Computed values

Y<sub>2</sub>Pd<sub>6</sub>Sb<sub>3</sub> (P-62m)
functional: MACE-MPA-0 (machine-learned potential)
remark: without LO-TO splitting
maximum zone-center phonon frequency (no LO-TO splitting): 200 1/cm

BaAg<sub>2</sub>Te<sub>2</sub> (Pnma), (010) surface, 9.2 Å thick film
functional: HISS
calculated band gap E<sub>g</sub>: 2.1 eV

AgC2N3 (Pnma)
functional: DSH
calculated widest band gap in the vicinity of the Fermi level: 6.110 eV
calculated energy separation between the highest filled and lowest empty states: 6.110 eV

VSe<sub>2</sub> (P-6m2), ultrathin sheet, 2-layer stack
functional: DFT-LDA
average DOS within approximately ±0.2 eV of the Fermi level: 0.644 states/eV per atom
spin polarization around the Fermi energy: -13.40 %
largest atomic spin magnetic moment: 0.720 μB

Al2C (P-3m1), (11-20) surface, 7.7 Å film
functional: PET-OMat-S (machine-learned potential)
γ<sub>surf</sub>: 1.9 J/m2

GaP (P4<sub>2</sub>/mnm), (100) surface, 13.3 Å thick film
functional: HSE
ionization potential (IP): 5.9 eV
experiment: GaP (F-43m): ionisation energy 5.65 eV ((100) face, cleaned and annealed surface, UV photoemission)

RbSbF<sub>3</sub>Br (P-1), (010) surface, 13.6 Å thick film
functional: HSE
ionization potential (IP): 6.6 eV

Ba<sub>2</sub>Au<sub>6</sub>ZnGa (R-3m), (10-10) surface, 7.9 Å thick film
functional: r²SCAN
average DOS within approximately ±0.2 eV of the Fermi level: 0.363 states/eV per atom

SrAg<sub>5</sub>Al<sub>7</sub> (Cm), point defect V<sub>Ag</sub><sup>×</sup> (12-fold site), cell size N<sub>atoms</sub> = 26
functional: r²SCAN
average DOS within approximately ±0.4 eV of the Fermi level: 0.252 states/eV per atom

RuRhAl2 (Fm-3m), (110) surface, 4.2 Å film
functional: GGA-PBEsol
remark: doubtful
average DOS within approximately ±0.2 eV of the Fermi level: 1.113 states/eV per atom

Pb<sub>3</sub>O<sub>4</sub> (Pbam), point defect Sc<sub>Pb</sub> (site 2 of 2), 1 out of 12
functional: r2SCAN+rVV10
remark: doubtful: it includes the strain energy of another functional's geometry
substitution energy E<sub>sub</sub>: -4.3 eV

RhSi3As2 (P1), Ir substituting for Rh (site 1 of 2), 1 in 6
functional: r²SCAN
unit-cell parameter a: 5.243 Å
lattice constant b: 5.689 Å
lattice constant c: 7.758 Å
⟨d⟩ from the doped site to its 6 NNs: 2.458 Å
relative change in mean atomic volume: 0.054 %

Li2AgAsSeS3 (Cm)
functional: GGA-PBEsol
mean bond length at the S site for 4-fold coordination: 2.369 Å
mean bond length at the Se site for 4-fold coordination: 2.492 Å

Li<sub>2</sub>RhGa (F-43m), point defect V<sub>Li</sub><sup>×</sup> (next to 4 Ga and 4 Li), cell size N<sub>atoms</sub> = 32
functional: HSE
average DOS within approximately ±0.4 eV of the Fermi level: 0.264 states/eV per atom

Bi2Sb4S4Te5 (Cm), sheet, 2 layers
functional: PBEsol+D3
calculated direct band gap: 0.346 eV

TaPd2Au (Fmmm)
functional: r²SCAN
θ<sub>D</sub> from the mean sound velocity: 297.2 K

CuCN2 (Cmcm), (100) surface, 7.4 Å film
functional: MS0
remark: doubtful: it includes the strain energy of another functional's geometry
γ<sub>surf</sub>: 0.7 J/m2

Ba<sub>4</sub>AlInSn<sub>2</sub>As<sub>2</sub> (Pm)
functional: optB88-vdW
average volume per atom: 37 Å^3/atom

Cu5SnAs (P4/mmm)
functional: TM
average DOS within approximately ±0.4 eV of the Fermi level: 0.276 states/eV per atom

La<sub>2</sub>GeS<sub>5</sub> (Pbam)
functional: HSE
calculated band gap E<sub>g</sub>: 0.0 eV

TaWS<sub>3</sub>Se, point defect V<sub>S</sub><sup>×</sup> (site 2 of 3) in a sheet, 36-atom cell, μ<sub>i</sub> = μ<sub>i</sub>(pure element)
functional: GGA-PBEsol
formation enthalpy: 3.0 eV

HgS (P4<sub>2</sub>/mnm)
functional: r²SCAN
unit-cell parameter a: 7.200 Å
lattice constant c: 4.220 Å

Rh<sub>3</sub>Al<sub>4</sub> (R-3m), (0001) surface, 6.7 Å thick film
functional: SCAN+rVV10
remark: doubtful: it includes the strain energy of another functional's geometry
γ<sub>surf</sub>: 1.9 J/m2

TiTaAl4 (I-4m2), neutral N interstitial, 24-atom cell
functional: HSE
average DOS within approximately ±0.4 eV of the Fermi level: 0.390 states/eV per atom

Hf3ZrRu4 (Pmmm), neutral H interstitial, 32-atom cell, from the pure elements
functional: r²SCAN
formation enthalpy: 0.3 eV

YFeCrSi<sub>2</sub> (I-4m2), (100) surface, 7.7 Å thick film
functional: DFT-LDA
total magnetic moment per atom: 0.6 μB per atom

Rb3NiO2, (100) film, about 9 Å thick, with Cs for the outermost Rb
functional: GGA-PBEsol
remark: doubtful
work function Φ: 1.5 eV

RhCo2 (P4/nmm), (101) surface, 10.0 Å film
functional: HSE
total magnetic moment per atom: 1.7 μB per atom

Sc<sub>3</sub>CoZn<sub>2</sub> (P4/mmm)
functional: SevenNet-0 (machine-learned potential)
arithmetic mean of the Voigt and Reuss shear moduli: 21.91 GPa
Hill-averaged Young's modulus: 60.40 GPa
stiffness matrix element C11: 116.3 GPa
stiffness matrix element C12: 73.56 GPa
stiffness matrix element C13: 69.03 GPa
stiffness matrix element C33: 96.80 GPa

Cd<sub>3</sub>Zn<sub>2</sub>SeTe<sub>4</sub> (I-4m2)
functional: Stillinger-Weber (force field)
bulk modulus B<sub>0</sub>: 51 GPa

Ti<sub>2</sub>RuAu (P4/mmm), point defect Hf<sub>Ti</sub>, 1 out of 16
functional: rev-vdW-DF2
remark: doubtful: it includes the strain energy of another functional's geometry
substitution energy E<sub>sub</sub>: -0.2 eV

TiIrCuAl (F-43m)
functional: r2SCAN+D3(BJ)-ATM
average volume per atom: 14 Å^3/atom